{"compound": "TaN", "space_group": "I4_1md, #109", "method": "PBEsol", "elastic Debye temperature [K]": 629.8}